Simulation summary

Na2Pd2Sb (space group C2/c), (100) surface
functional: r2SCAN
surface energy: 0.7 J m⁻²

tetragonal Zn2PI (space group I-42d)
functional: HSE06
calculated band gap Eg: 2.7 eV

tetragonal Ag2MgSiS4 (space group I-42m)
functional: r²SCAN, of the electrons alone, at long wavelengths
birefringence Δn: 0.147
refractive index: 2.304

CuZn3InS5 (space group P1)
functional: Boltzmann equation in r²SCAN
proportion of κL due to wave-like phonon tunnelling at room temperature (Boltzmann equation, r2SCAN): 1.75 %
lattice thermal conductivity anisotropy κ_max/κ_min at room temperature (r2SCAN): 1.16
smallest principal value of the lattice thermal conductivity tensor at room temperature calculated with the r²SCAN functional: 11.16 W/mK
mean phonon Γ/ω (r2SCAN, 300 K): 1.9 %
r2SCAN BTE lattice thermal conductivity at room temperature, averaged over x, y and z: 11.93 W/mK